Computed values

Task: estimate the r2SCAN on HSE06 geometries result for La on the Hf site (La_{Hf}) in monoclinic hafnium oxide (P2_1/c) (charge +2, spin 3/2, about C1 symmetry, nucleus: O with 2 Hf at 2.05 to 2.22 Å, 1 O at 2.31 Å and 1 La at 2.35 Å, 5.96 Å from the atom with the most spin, mean of 2 alike) (remark: a lower, rearranged state exists).
Answer: eQV_zz/h at the ¹⁷O nucleus -7.73 MHz and local spin population from Voronoi analysis 0.468 electrons

Q: What does r2SCAN on HSE06 geometries give for C on O's site next to Ga on Si's site in α-quartz SiO2 (P3221) (charge -1, spin 1, about C1 symmetry, nucleus: O with 2 Si at 1.60 to 1.63 Å, 2.79 Å from the atom with the most spin)?
A: The eQV_zz/h at the ¹⁷O nucleus is -4.61 MHz and the local spin population from Voronoi analysis is 0.029 electrons.